compound, space group, system, theory, remark, result, measured
trigonal CdSnSb2(11-20) surface, P3m1, 9.2 Å thick film, DFT-PBEsol, -, ionization potential (IP) 4.62 eV, -
cubic Tl2WCl6(1 1 1) surface, Fm-3m, 17.4 Å thick film, r2SCAN+SOC, -, electron work function 4.64 eV, -
CsCl-type YRh, -, "point defect Ir_Rh, x_Ir = 12.5%", DFT-PBEsol, -, "a 3.382 angstrom; ⟨d_NN⟩ (dopant site, 8-fold coordination) 2.922 angstrom; ΔV_atom/V_atom -0.051 %", -
trigonal GaAl3N3P, P3m1, -, DFT-PBE, -, density of states within about 0.4 eV of the Fermi energy 0.070 states/eV per atom, -
t-HfO2(1 0 0) surface, -, 5.4 Å thick film, HSE06@PBE, -, ionization potential (IP) 5.80 eV, -
β-Ge3N4, P6_3/m, "point defect F_i×, 28-atom supercell, N-rich conditions", SevenNet-l3i5 (machine-learned potential), -, E_f -0.60 eV, -
Ca2Si2As2PBr3, Cm, -, PET-OMat-S (machine-learned potential), -, mean atomic volume 27.8 Å3/atom, -
hexagonal ZrWN2, P-6m2, "point defect V_N× (next to 2 W and 3 Zr), pure-element reservoirs, 32-atom supercell", DFT-r2SCAN, doubtful: it includes the strain energy of another functional's geometry, E_f 1.58 eV, -
IrNiAs, P4/nmm, "neutral As-on-Ir antisite, 24-atom cell, from the pure elements", MACE-MPA-0 (machine-learned potential), -, E_f 0.67 eV, -
rock-salt MgSe, Fm-3m, "(001) surface, 8.2 Å film", DFT-PBEsol, -, ionization potential (IP) 5.39 eV, -
rhombohedral ordered Sn0.25Ge0.125Si0.625, R3m, "point defect V_Si× (next to 4 Sn), cell size N_atoms = 32", DFT-r2SCAN, -, density of states within about 0.4 eV of the Fermi energy 0.175 states/eV per atom, -
rutile-type SiO2(1 0 0) surface, -, 10.6 Å thick film, r2SCAN+D3(BJ), -, conduction band minimum below the vacuum level 3.73 eV, "SiO2 (amorphous): electron affinity 0.9 eV (300 K, approximate)"